Calculated properties

According to r²SCAN+rVV10, a surface O atom (bonded to Si, and to Zn of the adsorbate; 0.4 Å below the adsorbate-free surface's top heavy atom) beside the adsorbed product of the step O-ZnCl* + H → O-Zn* + HCl (earlier: ZnCl2 binds at O-H and loses Cl as HCl) on OH-terminated α-cristobalite SiO2(101) bearing 4.9 single Si–OH groups per square nanometer (coverage 0.61 × 10¹⁴ cm⁻²) (remark: the product may have lower forms) has a bond length O-Si of 1.59 Å and a bond length O-Zn (to the adsorbate) of 1.85 Å.